Simulation summary

* ordered PbS$_{0.2}$Te$_{0.8}$ in R$\bar{3}$m, #166: mTASK median photon energy hν for optical transitions 3.133 eV
* BiAlO$_{3}$ in R3m, #160: HSE06+BSE median photon energy hν for optical transitions 6.666 eV